Simulation summary

[HSE] Cd5HgS5Te (P3m1): formation energy per atom = -0.6 eV/atom
[GGA-PBEsol] CaSbO3 (C2/m), on the lattice of BaSbO3: Hill shear modulus = 37.93 GPa, VRH-averaged elastic modulus E = 98.02 GPa, isotropic Poisson ratio (VRH) = 0.292, polycrystalline longitudinal elastic wave velocity v_l = 5.284 km/s, S-wave velocity of the polycrystalline material = 2.863 km/s
[GGA-PBEsol] TaNi2 (Fd-3m): isotropic Poisson ratio (VRH) = 0.308, polycrystalline longitudinal elastic wave velocity v_l = 5.470 km/s, S-wave velocity of the polycrystalline material = 2.883 km/s, Θ_D (elastic) = 413.7 K
[MACE-MPA-0 (machine-learned potential)] Mn3CoFe6Ni6 (I4mm), +3% uniaxial deformation along [001], cell otherwise fixed: strain-induced change in total energy = 6.658 meV/atom, uniaxial tensile stress (negative in compression) = 6.088 GPa
[GGA-PBEsol] Hf4TeS (Amm2): DOS near E_F (about ±0.4 eV) = 0.449 states/eV per atom, energy relative to the P-6m2 ordering with 0% unlike pairs = 40.98 meV/atom
[DFT-LDA] Li2NiO2 (P-3m1), parallel spin configuration: magnetic moment = 0.4 μB per atom
[MS-B86bl] Ta4CoNi (F222) (remark: doubtful: it includes the strain energy of another functional's geometry): total-energy difference E − E(ordered Cmme) = -3.657 meV/atom
[HSE] NiAs-type TiSe (P63/mmc): minimum optical phonon frequency ω_min at the Γ point (imaginary modes negative) = 177.4 cm⁻¹